DFT results

formula & symmetry & case & method & computed smallest valence-to-conduction band gap at the same k-point [eV] \\
\hline
PbGeO$_{3}$ (lead metagermanate) & R32 & - & HSE06@PBE & 2.022 \\
InAl2PAs2 & Imm2 & on the lattice of GaAl2PAs2 & MS2 & 2.058 \\
GaAlAs2 & C222 & - & HSE06 & 1.746 \\
GeF$_{2}$ (germanium difluoride) & Pnma & -0.75% equibiaxial strain in (001) & PBE0@PBE & 6.321 \\